DFT results

Formula & Space group & Theory & Result \\
\hline
Si5 Sn1 & P2_1/m & GFN1-xTB (tight binding) & average volume per atom 23.3 Å³/atom \\
MnP-type chromium phosphide & Pnma & LDA & electronic density of states near the Fermi level (within about 0.2 eV) 0.886 states/eV per atom \\
NiRu3Si8 & Pm-3m & LDA & average volume per atom 14.1 Å³/atom \\
In2 N5 Sc2 Y1 & Immm & MACE-MPA-0+D3(BJ) (machine-learned potential) & bulk modulus B_0 184 GPa \\